DFT results

C_O with added H near the a-Al$_2$O$_3$/a-InGa$_3$Zn$_2$O$_8$ interface, 1.0 Å deep in a-InGa$_3$Zn$_2$O$_8$, measured from interface 1; HSE06 (remark: one site in one model; a metastable level; the glass itself may hold the carrier; the passivant doesn't stay bonded at the defect; includes a wider rearrangement of the stack; an unsure charge correction; its depth differs with its charge; this method missed its lab check); transition level above valence band of amorphous InGa3Zn2O8 (+3/+2): 2.67 eV
zinc on the hafnium site near the interface of a-HfO$_2$ on a-InGa$_3$Zn$_2$O$_8$, layer: amorphous HfO$_2$, distance from interface 2: 2.5 Å, bonded atoms: 6 O; HSE06 (remark: one site in one model; a metastable level; includes a wider rearrangement of the stack; involves a charge at which the stack's own anions bond to each other; this method missed its lab check); transition level above valence band of amorphous InGa3Zn2O8 (+2/+1): 1.72 eV; transition level below conduction band of amorphous InGa3Zn2O8 (+2/+1): 1.14 eV; transition level above valence band of amorphous HfO2 (+2/+1): 1.63 eV; transition level below conduction band of amorphous HfO2 (+2/+1): 3.92 eV